Simulation summary

Sr4Nb5O15 in C2/m, monoclinic by r2SCAN => plasma frequency ω_p 3.67 eV, RMS Fermi velocity 5.84 ×10⁵ m/s, ρλ 21.7 ×10⁻¹⁶ Ω m², smallest intraband plasma frequency 3.59 eV, ħω_p (max) 3.73 eV, resistivity–mean free path product along the best axis 20.8 ×10⁻¹⁶ Ω m²
ErTiGe in P4/nmm, tetragonal by r2SCAN => plasma frequency ω_p 2.84 eV, RMS Fermi velocity 4.07 ×10⁵ m/s, ρλ 25.9 ×10⁻¹⁶ Ω m², smallest intraband plasma frequency 1.61 eV, ħω_p (max) 3.29 eV, resistivity–mean free path product along the best axis 19.6 ×10⁻¹⁶ Ω m²
Ni5Al6 in Immm, orthorhombic by r2SCAN => plasma frequency ω_p 5.01 eV, RMS Fermi velocity 5.42 ×10⁵ m/s, ρλ 11.4 ×10⁻¹⁶ Ω m², smallest intraband plasma frequency 4.36 eV, ħω_p (max) 5.55 eV, resistivity–mean free path product along the best axis 9.58 ×10⁻¹⁶ Ω m²
Sr2Ag4Sn3Ge in P-4m2, tetragonal by r2SCAN => plasma frequency ω_p 5.04 eV, RMS Fermi velocity 7.70 ×10⁵ m/s, ρλ 15.4 ×10⁻¹⁶ Ω m², smallest intraband plasma frequency 4.33 eV, ħω_p (max) 5.37 eV, resistivity–mean free path product along the best axis 13.5 ×10⁻¹⁶ Ω m²
Sr12RhAu6 in R-3 by r2SCAN => plasma frequency ω_p 1.94 eV, RMS Fermi velocity 3.35 ×10⁵ m/s, ρλ 46.1 ×10⁻¹⁶ Ω m², smallest intraband plasma frequency 1.80 eV, ħω_p (max) 2.19 eV, resistivity–mean free path product along the best axis 37.0 ×10⁻¹⁶ Ω m²
Ca2NiSn8 in P4/mmm by r2SCAN => plasma frequency ω_p 4.53 eV, RMS Fermi velocity 7.00 ×10⁵ m/s, ρλ 18.2 ×10⁻¹⁶ Ω m², smallest intraband plasma frequency 4.48 eV, ħω_p (max) 4.62 eV, resistivity–mean free path product along the best axis 17.1 ×10⁻¹⁶ Ω m²
Hf2Ru5ZnB2 in P4/mbm, tetragonal by r2SCAN => plasma frequency ω_p 3.59 eV, RMS Fermi velocity 3.05 ×10⁵ m/s, ρλ 12.9 ×10⁻¹⁶ Ω m², smallest intraband plasma frequency 2.94 eV, ħω_p (max) 4.62 eV, resistivity–mean free path product along the best axis 8.49 ×10⁻¹⁶ Ω m²
Tm5Ru2 in C2/c, monoclinic by r2SCAN => plasma frequency ω_p 1.98 eV, RMS Fermi velocity 2.31 ×10⁵ m/s, ρλ 31.5 ×10⁻¹⁶ Ω m², smallest intraband plasma frequency 1.63 eV, ħω_p (max) 2.13 eV, resistivity–mean free path product along the best axis 27.4 ×10⁻¹⁶ Ω m²
Ti5MoNi4 in P4/mmm by r2SCAN => plasma frequency ω_p 3.12 eV, RMS Fermi velocity 2.44 ×10⁵ m/s, ρλ 13.5 ×10⁻¹⁶ Ω m², smallest intraband plasma frequency 2.63 eV, ħω_p (max) 3.34 eV, resistivity–mean free path product along the best axis 11.6 ×10⁻¹⁶ Ω m²
Ca5Zn4Ge in P4/mmm, tetragonal by r2SCAN => plasma frequency ω_p 5.37 eV, RMS Fermi velocity 6.90 ×10⁵ m/s, ρλ 12.7 ×10⁻¹⁶ Ω m², smallest intraband plasma frequency 4.38 eV, ħω_p (max) 5.81 eV, resistivity–mean free path product along the best axis 10.8 ×10⁻¹⁶ Ω m²
Zr2NbMoC4 in R3m, rhombohedral by r2SCAN => plasma frequency ω_p 3.62 eV, RMS Fermi velocity 4.69 ×10⁵ m/s, ρλ 18.9 ×10⁻¹⁶ Ω m², smallest intraband plasma frequency 3.55 eV, ħω_p (max) 3.66 eV, resistivity–mean free path product along the best axis 17.9 ×10⁻¹⁶ Ω m²
ScFe4Ru in F-43m by r2SCAN => plasma frequency ω_p 2.80 eV, RMS Fermi velocity 4.40 ×10⁵ m/s, ρλ 28.8 ×10⁻¹⁶ Ω m², transport spin polarization 53 %